[HSE06] cubic Ni₃Pb (Pm3̄m, no. 221): density of states within about 0.2 eV of the Fermi level = 0.472 states/eV per atom, mean Fermi velocity = 1.937 10⁵ m/s
[r2SCAN] monoclinic AgF₅Rb (C2/m, no. 12): density of states within about 0.2 eV of the Fermi level = 0.074 states/eV per atom
[mBEEF] orthorhombic CSi₃Sn₂ (Imm2, no. 44), -1.5% equibiaxial strain in (100): density of states within about 0.2 eV of the Fermi level = 0.077 states/eV per atom
[r2SCAN+SOC] W2TaMo3 (Cmm2): density of states within about 0.2 eV of the Fermi level = 0.444 states/eV per atom
[HSE06] rhombohedral Bi (R-3m), -1.6% biaxial strain in the (11-20) plane: density of states within about 0.2 eV of the Fermi level = 0.051 states/eV per atom, energy relative to the unstrained cell = 3.805 meV/atom, mean in-plane stress, positive in tension = -1.014 GPa
[optB88-vdW] hexagonal GaP (P6₃/mmc, no. 194): density of states within about 0.2 eV of the Fermi level = 0.411 states/eV per atom, mean Fermi velocity = 7.256 10⁵ m/s, energy relative to the zinc blende structure = 455.7 meV/atom
[MS2] trigonal AgBiIn₂Sn (P3m1, no. 156): density of states within about 0.2 eV of the Fermi level = 0.472 states/eV per atom
[r2SCAN+rVV10] hexagonal CuZn₃ (P6₃/mmc, no. 194): density of states within about 0.2 eV of the Fermi level = 0.238 states/eV per atom
[optB88-vdW] tetragonal CuPd₂Ta (I4/mmm, no. 139): density of states within about 0.2 eV of the Fermi level = 0.573 states/eV per atom, mean Fermi velocity = 2.649 10⁵ m/s
[r2SCAN] rhombohedral AlGa₃N₂Sb₂ (R3m, no. 160) (remark: doubtful): density of states within about 0.2 eV of the Fermi level = 0.234 states/eV per atom
[r2SCAN] tetragonal SiTi (P4/mmm, no. 123), cell parameters taken from TiAl: density of states within about 0.2 eV of the Fermi level = 0.538 states/eV per atom, Drude plasma energy (mean over directions) = 5.230 eV, Drude plasma energy (in the basal plane) = 5.398 eV, Drude plasma energy (along c) = 4.875 eV, resistivity times mean free path, ρλ (mean over directions) = 10.94 10⁻¹⁶ Ω m², resistivity times mean free path, ρλ (in the basal plane) = 10.54 10⁻¹⁶ Ω m²
[WC] orthorhombic AsSb₂Sc₄Te (Cmmm, no. 65): density of states within about 0.2 eV of the Fermi level = 0.347 states/eV per atom
[LDA (VWN)] ScAgCuCd (F-43m), on the lattice of ScAgCuIn: density of states within about 0.2 eV of the Fermi level = 0.652 states/eV per atom, mean Fermi velocity = 4.964 10⁵ m/s
[PBEsol+SOC] tetragonal AlPd₂Zn (P4/mmm, no. 123): density of states within about 0.2 eV of the Fermi level = 0.369 states/eV per atom, mean Fermi velocity = 7.923 10⁵ m/s
[revTPSS] cubic AgCaLaPd (F4̄3m, no. 216): density of states within about 0.2 eV of the Fermi level = 0.642 states/eV per atom, mean Fermi velocity = 5.282 10⁵ m/s
[revTPSS] orthorhombic Co₂HfZnZr (Imm2, no. 44): density of states within about 0.2 eV of the Fermi level = 0.892 states/eV per atom
[PBEsol] tetragonal In₂Zn (I4/mcm, no. 140): density of states within about 0.2 eV of the Fermi level = 0.372 states/eV per atom
[r2SCAN] trigonal C₃Ge₄Si (P3m1, no. 156): density of states within about 0.2 eV of the Fermi level = 0.165 states/eV per atom
[MS2] cubic Co₂NbSn (Fm3̄m, no. 225): density of states within about 0.2 eV of the Fermi level = 0.418 states/eV per atom, mean Fermi velocity = 3.354 10⁵ m/s, spin polarisation near the Fermi level = 86.66 %, largest spin moment on one atom = 1.323 μB
[r2SCAN] YO (P63/mmc): density of states within about 0.2 eV of the Fermi level = 0.311 states/eV per atom, Drude plasma energy (mean over directions) = 4.552 eV, Drude plasma energy (in the basal plane) = 3.079 eV, Drude plasma energy (along c) = 6.572 eV, resistivity times mean free path, ρλ (mean over directions) = 14.55 10⁻¹⁶ Ω m², resistivity times mean free path, ρλ (in the basal plane) = 32.15 10⁻¹⁶ Ω m²
[PBEsol] CuPt-type AgPt: density of states within about 0.2 eV of the Fermi level = 0.394 states/eV per atom, mean Fermi velocity = 8.534 10⁵ m/s
[r2SCAN+rVV10] orthorhombic GeMnO₃ (Pmma, no. 51) (remark: not the ground state): density of states within about 0.2 eV of the Fermi level = 0.088 states/eV per atom, spin polarisation near the Fermi level = 81.29 %, largest spin moment on one atom = 4.244 μB [measured: GeMnO3 (orthopyroxene (enstatite type), Pbca): ordered moment 4.04 μB (for Mn, 4.2 K, second Mn sublattice, neutron diffraction)]
[LDA (VWN)] tetragonal GaIr₂Mg (P4/mmm, no. 123), +1.5% equibiaxial strain in (100): density of states within about 0.2 eV of the Fermi level = 0.311 states/eV per atom, mean Fermi velocity = 7.962 10⁵ m/s
[mBEEF] tetragonal CN₃TaTi₃ (P4/mmm, no. 123): density of states within about 0.2 eV of the Fermi level = 0.376 states/eV per atom